Simulation summary

Calculations on the P42/mnm phase of SnO$_{2}$ containing 1.7×10²¹ selenium atoms per cm³ in place of 3.12% of its oxygen atoms (periodic array of neutral dopants, at the undoped r2SCAN lattice, site symmetry m, no spin-orbit coupling) with TASK on r²SCAN geometries (remark: not checked against measurements; another form is close in energy, and other methods may prefer it) yield a calculated lowest in-gap impurity band centre, E − E$_{VBM}$ of 0.40 eV, a calculated onset of the lowest impurity band in the gap relative to E$_{VBM}$ of 0.29 eV, a calculated upper edge of the lowest in-gap impurity band above the VBM of 0.51 eV, an occupancy of the lowest in-gap impurity band of 100 %, a Se-projected weight of the lowest gap impurity band of 25 % and a share on Se's neighbours of the lowest impurity band in the gap of 10 %.